First-principles data

r2SCAN gives Bi at the Σ19 (331)[1-10] symmetric tilt grain boundary in fcc Cu (most stable site, one solute atom per 1.11 nm²) a shortest Bi-Cu distance from the solute of 2.51 Å, a Bader charge of the Bi solute of 0.22 e and a Voronoi volume of the Bi solute of 15.3 Å³.